Simulation summary

compound, system, functional, result
transition state of the gas-phase reaction Hf(MeCp)2(CH3)2 + cyclo[NHSiH2NHSiH2] → Hf(NHSiH2NHSiH2(cyclo[C(CH3)CHCHCHCH]))(MeCp)(CH3)2, singlet path; second reactant: a molecular model of a silazane ring of two Si; surface modeled: silicon nitride, ωB97X-D3(BJ), magnitude of the imaginary wavenumber 122 cm-1; Hirshfeld charge of the first reactant fragment 0.17 e
the transition state of the gas-phase insertion Ti(CH3)Cl3 + SiCl2 → Ti(SiCl2CH3)Cl3, singlet path, ωB97X-D3(BJ), magnitude of the imaginary wavenumber 83 cm-1; Hirshfeld charge of the first reactant fragment 0.00 e
activated complex through which SiHF3 and BH3 exchange ligands in the gas phase to form SiH2F2 and BH2F, singlet reaction channel, ωB97X-D3(BJ), magnitude of the imaginary wavenumber 155 cm-1; length of the extra silicon-boron bond connecting the two reaction partners 2.33 Å; Mayer bond index of the additional Si–B bond joining the two reactants 0.21; Hirshfeld charge of the first reactant fragment 0.06 e
activated complex of the bimolecular gas-phase abstraction in which SiH(CH3)3 and CH3 react to form Si(CH3)3 and CH4, via the spin-doublet route, ωB97X-D3(BJ), magnitude of the imaginary wavenumber 1165 cm-1; Hirshfeld charge of the first reactant fragment 0.04 e; spin density summed over the first reactant's atoms 0.38
transition state of the gas-phase reaction Ru(C2H5)Cp(CO)2 + Si(NH2)(OSiH3)3 → Ru(NHSi(OSiH3)3)Cp(CO)2 + C2H6, "singlet path, step 3 of 3; second reactant: a molecular model of an amino group on oxide; surface modeled: silicon oxynitride", ωB97X-D3(BJ), magnitude of the imaginary wavenumber 231 cm-1; length of the extra carbon-nitrogen bond connecting the two reaction partners 1.76 Å; Mayer bond index of the additional C–N bond joining the two reactants 0.30; Hirshfeld charge of the first reactant fragment 0.12 e
gas-phase protonolysis TS for SiClI2CH3 + HI → SiClI3 + CH4, singlet reaction channel, ωB97X-D3(BJ), magnitude of the imaginary wavenumber 548 cm-1; length of the extra silicon-hydrogen bond connecting the two reaction partners 1.80 Å; Mayer bond index of the additional Si–H bond joining the two reactants 0.19; Hirshfeld charge of the first reactant fragment 0.23 e
transition state of the gas-phase abstraction MoO2(acac)2 + CH3 → MoO2(CH3C(O)CHC(CH2)O)(acac) + CH4, doublet path; acac: acetylacetonate, ωB97X-D3(BJ), magnitude of the imaginary wavenumber 1655 cm-1; Hirshfeld charge of the first reactant fragment -0.03 e; spin density summed over the first reactant's atoms 0.45
activated complex through which SiH3Br and AlH3 exchange ligands in the gas phase to form SiH4 and AlH2Br, singlet reaction channel, ωB97X-D3(BJ), magnitude of the imaginary wavenumber 243 cm-1; length of the extra silicon-aluminum bond connecting the two reaction partners 2.96 Å; Mayer bond index of the additional Si–Al bond joining the two reactants 0.19; Hirshfeld charge of the first reactant fragment 0.06 e